PBEsol gives the (001) surface of KZrF5 (space group Immm) (4.6 Å film) an electron affinity of 3.25 eV.
r²SCAN predicts that neutral Ga on the In site (Ga_In) in Al1 Ga1 In1 Sb3 (space group Cm, no. 8) (36-atom simulation cell) has a mean outward shift of the defect site's first shell of neighbours of -0.128 Å and a largest shift of a host atom of 0.142 Å.
HSE06 gives Ge1 S7 Sb4 (space group P-3m1, no. 164) a theoretical widest gap near the Fermi level of 0.790 eV and a theoretical gap between filled and empty levels of 0.790 eV.
LDA predicts that the (110) face of Cl2 I4 Rb2 Tc1 (space group C2/m, no. 12) (18.3 Å thick layer) (remark: doubtful: it includes the strain energy of another functional's geometry) has a surface energy of 0.15 J/m2.
MGGAC predicts that the (110) face of Au1 Nb2 V1 (space group P4/mmm, no. 123) (11.4 Å thick layer) has a work function of 4.49 eV.
HSE06 gives the (100) face of Cs3 F1 H2 (space group I4/mmm, no. 139) (8.7 Å thick layer) a surface energy of 0.20 J/m2.
HSE06 gives the (11-20) surface of BaSrPt (space group P3m1) (8.8 Å film) a density of states within about 0.2 eV of the Fermi level of 0.294 states/eV per atom.
HSE06 gives the (010) face of Hf1 S6 Zr3 (space group C2/m, no. 12) (10.7 Å thick layer) a work function of 3.95 eV.
r²SCAN gives the (010) face of Cu1 Sb1 Se3 Sn1 (space group P2₁/m, no. 11) (4.0 Å thick layer) an ionization potential of 5.12 eV.
MACE-MPA-0 (machine-learned potential) gives a neutral Ge vacancy (V_Ge) in Ge2 P1 Ti3 Zr3 (space group P-62m, no. 189) (27-atom cell, μ_i = μ_i(pure element)) a formation energy of 3.88 eV.
r²SCAN predicts that the (10-11) face of Ag4 In1 (space group R-3m, no. 166) (7.7 Å thick layer) has a surface energy of 0.69 J/m2.
WC predicts that the (100) face of orthorhombic BeSiN₂ (12.4 Å thick layer) has an electron affinity of 3.18 eV.
r2SCAN+D4 gives In substituting for Al (site 1 of 6) in Al2AsSb (space group Pm) (1 in 12) a theoretical widest gap near the Fermi level of 0.936 eV and a theoretical gap between filled and empty levels of 0.936 eV.
optB88-vdW gives a (010)-cut slab of Ag1 Ba1 (approximately 10 Å thick, with Cu on the outermost Ag sites) a work function of 1.47 eV.
BEEF-vdW gives a neutral Sb vacancy (V_Sb) (6-fold site) in Mn1 Sb4 Se7 (space group C2/m, no. 12) (36-atom simulation cell) (remark: not the ground state; doubtful: the moment doesn't fit the electron count, so bands are partly filled on this k-mesh) a net spin moment of the cell of 12.5 μB and a largest spin moment on one atom of 3.968 μB.
OFR2 predicts that Ge1 Ni1 Pd1 (space group P4/nmm, no. 129) has a density of states within about 0.4 eV of the Fermi level of 0.225 states/eV per atom.
r2SCAN+rVV10 gives Si on the Ga site (Si_Ga) in Ga1 N1 Y3 (space group R-3m, no. 166) (site fraction 1/7) a substitution energy of 0.28 eV.
r²SCAN gives glaserite-type K₃ErV₂O₈ (space group P-3m1, no. 164) a largest spin moment on one atom of 2.957 μB.
PBEsol gives the (100) surface of Ca2B2SiO7 (space group P-421m) (3.5 Å film) a theoretical band gap of 4.27 eV.
r²SCAN gives Ba1 Cu2 O4 (space group I4₁/a, no. 88) a lattice constant a of 6.271 Å and a lattice constant c of 9.491 Å.
PBEsol gives Ca1 Nb1 Ru3 Ta1 (space group I4/mmm, no. 139) a theoretical band gap of 0.00 eV.
HSE06 gives Pt on the Mo site (Pt_Mo) in Al5 Mo1 (space group R-3c, no. 167) (site fraction 1/8) a substitution energy of 0.36 eV.
SOGGA gives Rh3Sn (space group P63/mmc) a density of states within about 0.4 eV of the Fermi level of 0.918 states/eV per atom.
PBEsol predicts that the (100) surface of Sr5S4Se (space group C2/m) (18.4 Å film) has an electron affinity of 2.50 eV.